First-principles data

GGA-PBEsol run on hydroxylated (101) face of α-cristobalite SiO₂ with 4.9 OH nm⁻² present as single silanols, band of the skeletal bend at CH bonded to two C and Hf (mixed with the bend of CH bonded to two C and Hf; skeletal bend at Hf bonded to five C and three O; the higher in wavenumber of 2 such; 2 modes per cell) at the reacting site before the step O-Hf(C5H5)(OH)2* + H2O → O-Hf(OH)3* + CpH (earlier: HfCp(NMe2)3 binds at O-H and loses NMe2 as HNMe2, then H2O replaces the grafted group's NMe2 with OH, releasing HNMe2 (twice)), in-plane cell area of 1.6 nm² (remark: not checked against measurements) finished: infrared intensity (per cell, field normal to the surface) = 0.1 km/mol